Task: estimate the r2SCAN result for the (101) surface of Ti4MnGaAl2 in Pmmm.
Answer: E<sub>surf</sub> 1.9 J/m²

Task: estimate the r2SCAN+U result for Mg7NiMn6O14 in P4mm.
Answer: density 4.62 g/cm^3 and E<sub>hull</sub> (compound itself excluded from the hull) 21 meV/atom

Q: What does r2SCAN give for rhombohedral calcium yttrium silver oxide CaY<sub>2</sub>Ag<sub>2</sub>O<sub>5</sub> in R-3m, #166?
A: The density is 5.80 g/cm^3, the E<sub>hull</sub> (compound itself excluded from the hull) is 253 meV/atom and the cohesive energy of the solid is 5.40 eV atom⁻¹.

Task: estimate the isotropic Eliashberg theory in r2SCAN result for Ru7B3 in P63mc.
Answer: isotropic Eliashberg T<sub>c</sub> (r2SCAN) 11.9 K
Experiment gives Ru7B3 (P63mc) a superconducting temperature of 2.58 K.

Q: What does r2SCAN give for monoclinic silver zinc ruthenium oxide Ag<sub>2</sub>ZnRuO<sub>4</sub> in P2/m, #10?
A: The magnetic moment is 0.0 μB per atom.

Q: What does r2SCAN give for monoclinic Mg<sub>2</sub>Sc<sub>2</sub>Ti<sub>5</sub>V<sub>6</sub>N<sub>15</sub> in C2/m, #12?
A: The magnetic moment is 0.0 μB per atom.

Q: What does r2SCAN give for tetragonal titanium manganese antimonide Ti<sub>5</sub>MnSb<sub>2</sub> in I4/mcm, #140?
A: The calculated band gap is 0.0 eV.

Q: What does r2SCAN give for monoclinic calcium ruthenium nitride Ca<sub>5</sub>Ru<sub>2</sub>N<sub>6</sub> in C2/c, #15?
A: The density is 4.10 g/cm^3, the E<sub>hull</sub> (compound itself excluded from the hull) is 70 meV/atom, the cohesive energy of the solid is 4.70 eV atom⁻¹ and the DOS at E<sub>F</sub> is 0.37 per eV per atom.

Q: What does r2SCAN give for Cr2PoTe2 in C2/c?
A: The magnetocrystalline anisotropy field from self-consistent r2SCAN calculations is 11.9 T, the magnetic hardness parameter κ (self-consistent r2SCAN) is 3.33, the upper bound on (BH)_max from self-consistent r2SCAN is 57 kJ/m³ and the r²SCAN-calculated μ_0M_s is 0.53 T.

Q: What does r2SCAN give for NiMnTe in F-43m?
A: The enthalpy of formation is -0.3 eV atom⁻¹.

Task: estimate the r2SCAN+rVV10 result for rhombohedral cadmium molybdenum telluride CdMoTe<sub>2</sub> in R-3c, #167.
Answer: calculated band gap 0.0 eV

Q: What does r2SCAN+U+rVV10 give for BiTi2O5 in P21/m?
A: The enthalpy of formation is -2.7 eV atom⁻¹.